Within HSE06 on r2SCAN geometries, an O atom (neighbours Ga at 1.89 Å (which has 4 O), In at 2.03 Å (4 O), Zn at 2.09 Å (4 O); 2.01 Å from the defect) at an O vacancy (charge 0; the missing O was bonded to 1 In, 2 Ga and 1 Zn; nearest metals Zn at 1.7 Å, Ga at 1.8 Å, Ga at 1.9 Å, In at 2.5 Å and Zn at 3.7 Å) in amorphous InGaZnO4 of low density (5.24 g/cm³) (remark: such values missed their lab check; a learned potential made the glass; the sign means little, as η is near 1) is found to have a ¹⁷O quadrupolar coupling constant C_Q of 5.27 MHz and a quadrupolar asymmetry parameter η_Q of 0.95.